Ti₄NiCu₃ intermetallic (Pmm2) was studied in PBEsol, where its volume equals 13.6 Å³/atom.
Within SevenNet-0 (machine-learned potential), KReCl₄F₂ (I4/mmm) is found to have a volume of 35.0 Å³/atom.
Within PBEsol, Ge4C (C2/m) is found to have a volume of 17.9 Å³/atom.
K5AuCl4 (C2/m) was studied in PBEsol, where its volume equals 31.5 Å³/atom.
GdS2 (P21/c) was studied in r2SCAN, where its volume equals 20.7 Å³/atom.
Within HSE06+D3, CdAt₂ (R3̄m) is found to have a volume of 39.6 Å³/atom.
AgZnGaTe3 (Cm) was studied in HSE06, where its volume equals 30.3 Å³/atom.
Within PBEsol, Au₃GeSb (P1̄) is found to have a volume of 21.0 Å³/atom.